Calculated properties

ordered Ta₀.₂₅Nb₀.₇₅C (space group No. 221) | DFT-PBEsol | heat of formation -0.65 eV atom⁻¹
MoV₃ (space group No. 225), substitutional W impurity at the Mo site (W(Mo)), 1 in 8 | HSE12 | average DOS within approximately ±0.4 eV of the Fermi level 1.008 states/eV per atom
Nb₅HfC₄ (space group No. 2), neutral Hf-on-Nb antisite (HfNb) (site 1 of 3), 30-atom cell, from the pure elements | PET-OMAD-S (machine-learned potential) | energy of formation -0.30 eV
Sc₃GeS₂(001) (space group No. 71), 5.6 Å film | DFT-PBEsol | surface energy γ 1.30 J/m²
RuNi (space group P3m1), Cu substituting for Ni (site 3 of 4), 6.25% Cu | HSE12 | average DOS within approximately ±0.4 eV of the Fermi level 0.598 states/eV per atom
Rh₂NbCa, slab cut parallel to the (110) plane, about 9 Å thick (on the ordered crystal's own axes), with Sr for the outermost Ca | hybrid DFT (HSE06) | E_vac − EF 3.19 eV
ZrSe (space group No. 194) | TASK | average DOS within approximately ±0.4 eV of the Fermi level 0.341 states/eV per atom
CaMg5Cu2 (space group Immm), (010) surface, 12.3 Å film | r²SCAN-L | E_vac − EF 3.39 eV
GaPtV (space group No. 107) | DFT-PBEsol (remark: without LO-TO splitting) | highest phonon wavenumber at q = 0 (without LO–TO splitting) 293 cm^-1
Co₃Fe₅B₈ (space group No. 6), neutral B vacancy (VB) (site 7 of 8), 32-atom cell | hybrid DFT (HSE06) | average DOS within approximately ±0.4 eV of the Fermi level 0.233 states/eV per atom | spin polarization P close to the Fermi level -12.70 % | total magnetic moment per cell 29.94 μB | largest local magnetic moment (spin contribution) 2.651 μB
ZnRhSc₂(110) (space group No. 123), 9.1 Å film | rMS-RPBEl (remark: doubtful: it includes the strain energy of another functional's geometry) | surface energy γ 1.36 J/m²
fergusonite YNbO4 (space group C2/c), Re substituting for Y, 1 in 8 | DFT (r2SCAN) | substitution energy E_sub 10.42 eV
NiInSb (space group No. 216), neutral Sb-on-Ni antisite (SbNi), 24-atom cell, from the pure elements | optB88-vdW (remark: doubtful: it includes the strain energy of another functional's geometry) | energy of formation 3.60 eV
CuAu₂Pd₅ (space group No. 139) | DFT (LDA) | average DOS within approximately ±0.4 eV of the Fermi level 1.117 states/eV per atom
Ge₉Si₅ (space group No. 44), substitutional Al impurity at the Ge site (AlGe) (site 1 of 9), 1 in 18 | hybrid DFT (HSE06) | calculated maximum gap around the Fermi energy 0.578 eV | calculated ε(lowest unoccupied) − ε(highest occupied) 0.000 eV
CoK₅SeO₂ (space group No. 123), substitutional Sb impurity at the Se site (SbSe), 1 in 4 | hybrid DFT (HSE06) (remark: doubtful: it includes the strain energy of another functional's geometry) | substitution energy E_sub 2.90 eV
Cu₄ScLa(101̄0) (space group No. 191), 14.6 Å film | r²SCAN+rVV10 | surface energy γ 1.64 J/m²
AuCaSrSi₃ (space group No. 69), substitutional Pt impurity at the Au site (PtAu), 1 in 4 | DFT (r2SCAN) | average DOS within approximately ±0.4 eV of the Fermi level 0.247 states/eV per atom
ZrGa2-type Al₂Ti, substitutional Zr impurity at the Ti site (ZrTi), 1 in 12 | vdW-DF-cx | average DOS within approximately ±0.4 eV of the Fermi level 0.479 states/eV per atom
K₂CsBr₃ (space group No. 71) | PBEsol+D3(BJ) (remark: doubtful) | hole eff. mass (directional harmonic avg.) 1.457 m_e
B2 RuSi, substitutional Pt impurity at the Si site (PtSi), 1 in 16 | DFT (r2SCAN) (remark: doubtful) | substitution energy E_sub 2.36 eV
Ru₂BaAsP (space group No. 107) | DFT-PBEsol | average DOS within approximately ±0.4 eV of the Fermi level 0.376 states/eV per atom
Sr2TiPbO6 (space group P21/c) | hybrid DFT (HSE06) | calculated maximum gap around the Fermi energy 3.216 eV | calculated ε(lowest unoccupied) − ε(highest occupied) 3.216 eV
ordered In₀.₅Al₀.₅Cl₃, substitutional Se impurity at the Cl site (SeCl) in a sheet, 1 in 24 | hybrid DFT (HSE06) (remark: doubtful) | E_vac − E_CBM 5.70 eV